First-principles data

According to DFT (LDA), Ag2SiTe3 (space group Cmc2_1) has a directional harmonic mean hole mass ⟨1/mh*⟩⁻¹ of 0.440 m_e.
According to DFT (r2SCAN), rhombohedral TiBaO3 (remark: doubtful) has a directional harmonic mean hole mass ⟨1/mh*⟩⁻¹ of 1.679 m_e.
At the MVS level, Li2AgAsSe2S2 (space group Fmm2) shows a directional harmonic mean hole mass ⟨1/mh*⟩⁻¹ of 1.291 m_e.
According to rMS-RPBEl, CdLi2SiTe2Se2 (space group C2) has a directional harmonic mean hole mass ⟨1/mh*⟩⁻¹ of 1.207 m_e and a formation energy referenced to the I-42m phases of Li2CdSiSe4 and Li2CdSiTe4 of 6.043 meV/atom.
According to r2SCAN+D4, Zn2HgCd2Se5 (space group R3m) has a directional harmonic mean hole mass ⟨1/mh*⟩⁻¹ of 0.211 m_e.
At the rVV10 level, PtSn2S4Se2 (space group Cm) (remark: doubtful: it relaxed to a cell whose proportions differ from the given one's by over 8%) shows a directional harmonic mean hole mass ⟨1/mh*⟩⁻¹ of 0.449 m_e, a modulus of rigidity (Hill average) of 22.51 GPa, a VRH Young's modulus of 56.75 GPa and a νH of 0.261.
According to DFT (PBEsol), CaBa5O6 (space group C2/m) (remark: doubtful) has a directional harmonic mean hole mass ⟨1/mh*⟩⁻¹ of 0.985 m_e.
According to HLE16, GaB2P2Sb (space group P3m1) has a directional harmonic mean hole mass ⟨1/mh*⟩⁻¹ of 0.265 m_e.
According to r2SCAN+D3(BJ), Bi2OS2 (space group C2/m) (remark: doubtful) has a directional harmonic mean hole mass ⟨1/mh*⟩⁻¹ of 1.831 m_e.
According to PBEsol+U, W2OsTe4 (space group P-1) has a directional harmonic mean hole mass ⟨1/mh*⟩⁻¹ of 0.564 m_e.
According to DFT (LDA), a nanosheet of GaIn5TeSe5 (space group Cm) (1 monolayer) has a directional harmonic mean hole mass ⟨1/mh*⟩⁻¹ of 2.858 m_e.
According to DFT (PBEsol), CsO4Br (space group I4_1/amd) (remark: doubtful) has a directional harmonic mean hole mass ⟨1/mh*⟩⁻¹ of 4.227 m_e.
At the MS0 level, Pb2Ca2TeS3 (space group I4/mmm) shows a directional harmonic mean hole mass ⟨1/mh*⟩⁻¹ of 0.145 m_e and a formation energy referenced to the P4/mmm phases of CaPbTe2 and CaPbS2 of 76.38 meV/atom.
At the rVV10 level, SnNaBr3 (space group Cmc2_1) shows a directional harmonic mean hole mass ⟨1/mh*⟩⁻¹ of 1.118 m_e.
At the DFT (r2SCAN) level, Ga3AlBi4O12 (space group P2) shows a directional harmonic mean hole mass ⟨1/mh*⟩⁻¹ of 1.346 m_e and a formation energy referenced to the Pcca phases of BiGaO3 and BiAlO3 of 1.842 meV/atom.
At the TASK level, VPO5 (space group P4/nmm) shows a directional harmonic mean hole mass ⟨1/mh*⟩⁻¹ of 1.993 m_e.
According to DFT (r2SCAN), Pt2RbSe3 (space group R-3m) has a directional harmonic mean hole mass ⟨1/mh*⟩⁻¹ of 1.168 m_e.
At the hybrid DFT (HSE06) level, GaSiO3 (space group P-31m) shows a directional harmonic mean hole mass ⟨1/mh*⟩⁻¹ of 0.590 m_e.
At the DFT (r2SCAN) level, Ca6Li2NaN3Se3 (space group C2/m) shows a directional harmonic mean hole mass ⟨1/mh*⟩⁻¹ of 0.471 m_e and a formation energy referenced to the P4/mmm phases of LiCa2NSe and NaCa2NSe of -2.039 meV/atom.
At the AM05 level, Hg2CdSeTe2 (space group C2) shows a directional harmonic mean hole mass ⟨1/mh*⟩⁻¹ of 1.812 m_e.
When ZnTe (zincblende, F-43m) is measured, the hole mass is 0.65 m_e (300 K). According to HSE06+D3, ZnTe (space group R-3m) has a directional harmonic mean hole mass ⟨1/mh*⟩⁻¹ of 0.338 m_e.
According to r2SCAN+D3(BJ)-ATM, a sheet of ZrS2 (space group R-3m) (4 layers) has a directional harmonic mean hole mass ⟨1/mh*⟩⁻¹ of 1.365 m_e.
According to DFT (LDA), a nanosheet of At2Br (space group C2) (4-layer-thick film) has a directional harmonic mean hole mass ⟨1/mh*⟩⁻¹ of 0.767 m_e.
According to r2SCAN+D3(BJ)-ATM+SOC, ordered WS1.5Te0.5 (space group P2/m) has a directional harmonic mean hole mass ⟨1/mh*⟩⁻¹ of 0.797 m_e.